compound, symmetry, case, theory, remark, surface energy [J/m²]
CuHg2AlTe4, I-4, (110) surface, r²SCAN+rVV10, -, 0.53
orthorhombic GaAuSr(201), Pnma, -, r²SCAN+rVV10, perhaps lowered by a distortion, 0.96
monoclinic GaIn7Se20(10-1), Cm, -, r²SCAN+rVV10, may be polar, 0.24
tetragonal Si2BAs(213), I-42d, -, r²SCAN, may be polar, 1.60
CuAu-I-type PdMn(211), -, -, r²SCAN, -, 1.86
Zr7Pt10, Cmce, (010) surface, r²SCAN, -, 1.86
orthorhombic SnBa3O5(100), Amm2, -, r²SCAN, -, 0.53
tetragonal AlLaCaO4(001), I4mm, -, r²SCAN, may be polar, 1.26
cubic MoSI(511), F-43m, -, r²SCAN, may be polar, 0.39
triclinic PdNi7Si8(1-11), P-1, no spin, r²SCAN, -, 1.68
ScHfN, P3m1, (0001) surface, r²SCAN, -, 1.64
hexagonal GaHfCu2(20-21), P63/mmc, -, r²SCAN, -, 2.10